Cu7 Sn1 (space group Fm-3m), Bi_Sn center, 1 in 4
functional: HSE06
average DOS within approximately ±0.4 eV of the Fermi level: 0.232 states/eV per atom

Hf4 S3 Se3 Te2 (space group Cm)
functional: r2SCAN+D3(BJ)-ATM
remark: doubtful
average DOS within approximately ±0.4 eV of the Fermi level: 0.148 states/eV per atom

Au1 Pt3 Si4 Sr2 (space group P-4m2), Pt_Au[0] center, 40-atom cell
functional: PBEsol
average DOS within approximately ±0.4 eV of the Fermi level: 0.429 states/eV per atom

C5 F1 Ti6 (space group C2/m), Va_C[0] center (site 3 of 3), 36-atom cell
functional: BEEF-vdW
average DOS within approximately ±0.4 eV of the Fermi level: 0.346 states/eV per atom

Al1 Sb1 Se4 (space group C2/m), Sb_Se[0] center (next to 1 Al and 2 Sb), 36-atom cell
functional: HSEsol
average DOS within approximately ±0.4 eV of the Fermi level: 0.212 states/eV per atom

Co4 Ga3 Ge1 (space group R3), Si_Ge center, 1 in 4
functional: r2SCAN
average DOS within approximately ±0.4 eV of the Fermi level: 0.569 states/eV per atom
spin polarisation near the Fermi level: -48.03 %
largest on-site spin moment: 1.176 Bohr magnetons

Ca2 Hf1 P3 Pt7 (space group I-4m2), P_Pt[0] center (site 1 of 4), 26-atom cell
functional: r2SCAN
average DOS within approximately ±0.4 eV of the Fermi level: 0.401 states/eV per atom

Sr6Zn5Al (space group P2/m), Sn substituting for Al, 1 in 4
functional: r2SCAN
average DOS within approximately ±0.4 eV of the Fermi level: 0.647 states/eV per atom

Mo2 S3 Te5 V2 (space group P3m1), Va_S[0] center (site 2 of 3), 36-atom cell
functional: r2SCAN
average DOS within approximately ±0.4 eV of the Fermi level: 0.187 states/eV per atom
spin polarisation near the Fermi level: 4.68 %
total spin magnetic moment of the cell: 7.889 Bohr magnetons
largest on-site spin moment: 1.716 Bohr magnetons

Hf1 K3 Nb2 O9 (space group P-3m1)
functional: PBEsol
average DOS within approximately ±0.4 eV of the Fermi level: 0.388 states/eV per atom

Al1 C1 Co2 Y1 (space group Cmcm), Cu_Co center, 1 in 12
functional: r2SCAN
average DOS within approximately ±0.4 eV of the Fermi level: 0.515 states/eV per atom

Ca6 Sr1 (space group R-3)
functional: HSE06
average DOS within approximately ±0.4 eV of the Fermi level: 1.091 states/eV per atom

Ga2 Pt3 Sr1 (space group P6/mmm), Va_Sr[0] center, 36-atom cell
functional: HSE06
average DOS within approximately ±0.4 eV of the Fermi level: 0.251 states/eV per atom

Cu2 I3 (space group Cc), Zn_Cu center (site 2 of 2), 1 in 12
functional: r2SCAN+SOC
average DOS within approximately ±0.4 eV of the Fermi level: 0.733 states/eV per atom

Fe1 Pd6 W1 (space group P4/mmm), Pd_Fe[0] center, 32-atom cell
functional: PBEsol
average DOS within approximately ±0.4 eV of the Fermi level: 0.834 states/eV per atom
spin polarisation near the Fermi level: -35.06 %
total spin magnetic moment of the cell: 12.94 Bohr magnetons
largest on-site spin moment: 3.370 Bohr magnetons

Ni3 Ru1 Si8 (space group Fmmm), Ni_i[0] center, 24-atom cell
functional: optB88-vdW
average DOS within approximately ±0.4 eV of the Fermi level: 0.237 states/eV per atom

HfVMo14 (space group Cmmm), neutral Mo vacancy (site 6 of 6), 32-atom cell
functional: r2SCAN+D3(BJ)-ATM
average DOS within approximately ±0.4 eV of the Fermi level: 0.606 states/eV per atom

V3Ni (space group Pm-3n), Sb substituting for Ni, 25% Sb
functional: LDA (VWN)
average DOS within approximately ±0.4 eV of the Fermi level: 1.422 states/eV per atom

Cu4 Ti3 (space group I4/mmm), Sc_Ti center (10-fold site), 1 in 15
functional: r2SCAN+rVV10
average DOS within approximately ±0.4 eV of the Fermi level: 0.491 states/eV per atom
spin polarisation near the Fermi level: 5.29 %
total spin magnetic moment of the cell: 1.603 Bohr magnetons
largest on-site spin moment: 0.344 Bohr magnetons

Ru3CoAl4 (space group Fmmm)
functional: PBEsol
average DOS within approximately ±0.4 eV of the Fermi level: 0.700 states/eV per atom

Rh1 Y6 Zn1 (space group C2/m), Ag_Zn center, 1 in 4
functional: vdW-DF3-opt1
average DOS within approximately ±0.4 eV of the Fermi level: 1.308 states/eV per atom

Ir1 Mo3 Ru1 W3 (space group R3)
functional: LDA
average DOS within approximately ±0.4 eV of the Fermi level: 1.028 states/eV per atom

FeCo2PtNi4 (space group Pmmm), Mn substituting for Fe, 1 in 4
functional: PBEsol
average DOS within approximately ±0.4 eV of the Fermi level: 1.171 states/eV per atom
spin polarisation near the Fermi level: -48.14 %
total spin magnetic moment of the cell: 36.81 Bohr magnetons
largest on-site spin moment: 2.995 Bohr magnetons

Ge4 Mo1 Nb1 (space group C2/m), vanadium on the Mo site, 1 in 6
functional: r2SCAN
average DOS within approximately ±0.4 eV of the Fermi level: 0.314 states/eV per atom